{"compound": "hexagonal KLaEuF6", "space_group": "P-6", "method": "HSE06", "bandgap calculated with the HSE06 hybrid functional [eV]": 3.28}
{"compound": "Li5Cr3O8", "space_group": "P1", "method": "HSE06", "bandgap calculated with the HSE06 hybrid functional [eV]": 1.83}